r2SCAN+rVV10 gives AlN(0001) with every outermost Al singly capped (OH:H<sub>2</sub>O = 3:1), after adsorptive uptake of 4.0 HCl nm⁻² (cell area 1.00 nm²) (remark: a rebuilt layer, which a real surface needn't reach; from a provisional projection; the polar slab has an unscreened field; the starting surface has a lower form) a mean ICOHP in the starting surface of the nitrogen–aluminum back bonds that remain intact, surface N subsequently bonded to 1 added H of -5.71 eV and an avg. ICOHP (N–Al back bonds, intact), after modification, surface N bound to 1 added H of -5.58 eV.